Calculated properties

When the calcium platinum oxide CaPt3O6 (Cmmm) is calculated with first-order quasi-harmonic phonons in HSE06 (with r2SCAN's k-mesh correction), the largest principal thermal expansion coefficient α_max (HSE06, 300 K) is 5.2 ×10⁻⁶ K⁻¹.
We ran first-order quasi-harmonic phonons in HSE06 (with r2SCAN's k-mesh correction) on Mg4B6O12S (I-43m) and found that its largest principal thermal expansion coefficient α_max (HSE06, 300 K) is 2.7 ×10⁻⁶ K⁻¹ and its magnitude of the HSE06 coefficient of thermal expansion along the axis of greatest expansion or contraction at room temperature is 2.7 ×10⁻⁶ K⁻¹.
When Ga4Si3P4N12 (P-43n) is calculated with first-order quasi-harmonic phonons in HSE06 (with r2SCAN's k-mesh correction), the largest principal thermal expansion coefficient α_max (HSE06, 300 K) is 2.1 ×10⁻⁶ K⁻¹ and the magnitude of the HSE06 coefficient of thermal expansion along the axis of greatest expansion or contraction at room temperature is 2.1 ×10⁻⁶ K⁻¹.
When ScRhB2O6 (R-3) is calculated with first-order quasi-harmonic phonons in HSE06 (with r2SCAN's k-mesh correction), the largest principal thermal expansion coefficient α_max (HSE06, 300 K) is 9.8 ×10⁻⁶ K⁻¹.